## reaction Ni(iPr-amd)* → Ni* + iPr-amd* on Ni-terminated δ-Ni2Si(100) (axes b < a < c), iPr-amd: N,N'-diisopropylacetamidinate
harmonic transition-state theory on rev-vdW-DF2 results
remark: this method missed its lab check on barriers
log10 of the forward rate constant in s⁻¹ at 200 °C: 7.4
log10 of the forward rate constant in s⁻¹ at 300 °C: 8.3
log10 of the forward rate constant in s⁻¹ at 400 °C: 9.0
log₁₀(k_−1/s⁻¹), reverse step, per site with θ = 1 for each reacting adsorbate, T = 300 °C: 8.5

## SiHCl3* → SiHCl2* + Cl* on the Si/Ti-terminated C54-TiSi2(131) surface (lattice parameters a < b < c)
harmonic transition-state theory on rev-vdW-DF2 results
remark: this method missed its lab check on barriers
log10 of the forward rate constant in s⁻¹ at 200 °C: 11.0
log10 of the forward rate constant in s⁻¹ at 300 °C: 11.3
log10 of the forward rate constant in s⁻¹ at 400 °C: 11.5
log₁₀(k_−1/s⁻¹), reverse step, per site with θ = 1 for each reacting adsorbate, T = 300 °C: -7.9
common logarithm of the reaction probability per molecule striking the surface from the gas at 300 °C: 0.0

## elementary step NbCl2* + * → NbCl* + Cl* on NbSi2(10-12) with Si termination
harmonic transition-state theory on r²SCAN+rVV10//rev-vdW-DF2 results
remark: the same calculation in rev-vdW-DF2 missed its lab check on barriers; the surface itself rearranges; the saddle has no imaginary mode on a rigid slab
log10 of the forward rate constant in s⁻¹ at 200 °C: 10.8
log10 of the forward rate constant in s⁻¹ at 300 °C: 11.3
log10 of the forward rate constant in s⁻¹ at 400 °C: 11.6

## surface step ScI3* + AlI2* → AlI3* + ScI2* on the Al/Sc-terminated (111) face of Al3Sc
harmonic transition-state theory on RPBE//rev-vdW-DF2 results
remark: the barrier may be too low, as DFT didn't follow the whole path; a lower minimum lies just before the saddle
common logarithm of the rate constant of the forward reaction in s⁻¹ per site, at 200 °C and unit coverages: 5.9
common logarithm of the rate constant of the forward reaction in s⁻¹ per site, at 300 °C and unit coverages: 7.2
common logarithm of the rate constant of the forward reaction in s⁻¹ per site, at 400 °C and unit coverages: 7.9

## elementary step SiFI* → SiF* + I* at the Ni/Si-terminated (111) surface of NiSi
harmonic transition-state theory on RPBE//rev-vdW-DF2 results
remark: the surface itself rearranges; an adsorbate has partly split; the saddle has no imaginary mode on a rigid slab; the saddle is mainly another motion than the bond's breaking
log10 of the forward rate constant in s⁻¹ at 200 °C: 11.0
log10 of the forward rate constant in s⁻¹ at 300 °C: 11.2
log10 of the forward rate constant in s⁻¹ at 400 °C: 11.3

## elementary step TaBr4* + * → TaBr3* + Br* on TaSi2(10-12) with Si termination
harmonic transition-state theory on rev-vdW-DF2 results
remark: this method missed its lab check on barriers
log10 of the forward rate constant in s⁻¹ at 200 °C: 12.0
log10 of the forward rate constant in s⁻¹ at 300 °C: 12.0
log10 of the forward rate constant in s⁻¹ at 400 °C: 12.1

## elementary step Mo(NH)Cl2* → MoCl2* + NH* on the Mo/N termination of β-Mo2N(001)
harmonic transition-state theory on RPBE//rev-vdW-DF2 results
log10 of the forward rate constant in s⁻¹ at 200 °C: 1.0
log10 of the forward rate constant in s⁻¹ at 300 °C: 3.0
log10 of the forward rate constant in s⁻¹ at 400 °C: 4.4
log₁₀(k_−1/s⁻¹), reverse step, per site with θ = 1 for each reacting adsorbate, T = 300 °C: 3.0

## surface reaction Mo(CH2CHCH2)(CO)_ads → Mo(CH2CHCH2)_ads + CO_ads over Mo(111)
harmonic transition-state theory on rev-vdW-DF2 results
remark: this method missed its lab check on barriers; the saddle has no imaginary mode on a rigid slab
log10 of the forward rate constant in s⁻¹ at 200 °C: 12.1
log10 of the forward rate constant in s⁻¹ at 300 °C: 12.3
log10 of the forward rate constant in s⁻¹ at 400 °C: 12.3
log₁₀(k_−1/s⁻¹), reverse step, per site with θ = 1 for each reacting adsorbate, T = 300 °C: 10.7

## the reaction Al(CH3CH(CH3)O)(C2H5)* → Al(CH3CH(CH3)O)* + C2H5* on Al-terminated Al3Ti(110)
harmonic transition-state theory on rev-vdW-DF2 results
remark: this method missed its lab check on barriers
log10 of the forward rate constant in s⁻¹ at 200 °C: 3.9
log10 of the forward rate constant in s⁻¹ at 300 °C: 5.5
log10 of the forward rate constant in s⁻¹ at 400 °C: 6.7
log₁₀(k_−1/s⁻¹), reverse step, per site with θ = 1 for each reacting adsorbate, T = 300 °C: 12.5

## the reaction Al(CH3CH(CH2)CH3)2(Cp)* → Al(CH3CH(CH2)CH3)(Cp)* + CH3CH(CH2)CH3* on Al/Ni-terminated NiAl(110)
harmonic transition-state theory on r²SCAN+rVV10//rev-vdW-DF2 results
remark: the same calculation in rev-vdW-DF2 missed its lab check on barriers; the saddle has no imaginary mode on a rigid slab
log10 of the forward rate constant in s⁻¹ at 200 °C: 10.6
log10 of the forward rate constant in s⁻¹ at 300 °C: 10.9
log10 of the forward rate constant in s⁻¹ at 400 °C: 11.1
log₁₀(k_−1/s⁻¹), reverse step, per site with θ = 1 for each reacting adsorbate, T = 300 °C: 8.0
common logarithm of the reaction probability per molecule striking the surface from the gas at 300 °C: 0.0

## the reaction Ru(PhEt)(chd)* → Ru(cyclo[CH2CHCHCHCHCH])(PhEt)* + H* on Ru(10-15), PhEt: ethylbenzene, chd: 1,3-cyclohexadiene
harmonic transition-state theory on rev-vdW-DF2 results
remark: this method missed its lab check on barriers; a bond is so stretched that an adsorbate may be little more than its pieces
log10 of the forward rate constant in s⁻¹ at 200 °C: 11.1
log10 of the forward rate constant in s⁻¹ at 300 °C: 11.5
log10 of the forward rate constant in s⁻¹ at 400 °C: 11.7

## dissociation of adsorbed CNH2 to adsorbed NH2 and C on the Ru/Si termination of CsCl-type RuSi(110)
harmonic transition-state theory on rev-vdW-DF2 results
remark: this method missed its lab check on barriers; the surface itself rearranges
log10 of the forward rate constant in s⁻¹ at 200 °C: -0.9
log10 of the forward rate constant in s⁻¹ at 300 °C: 1.6
log10 of the forward rate constant in s⁻¹ at 400 °C: 3.4